RPBE gives Mn at the Σ9 (114)[1-10] symmetric tilt grain boundary in fcc Rh (one solute atom per 1.23 nm²) (remark: the same calculation in r2SCAN missed its lab check) a ΔE_seg for the most stable segregation site, bulk Rh substitutional reference (negative = attractive) of -0.20 eV.